Simulation summary

At the r²SCAN+rVV10 level, RbPaSnS4 [Imma] shows a volume of 29.6 Å³ per atom. According to r²SCAN+rVV10, YTe2 [C2/m] has a volume of 29.9 Å³ per atom.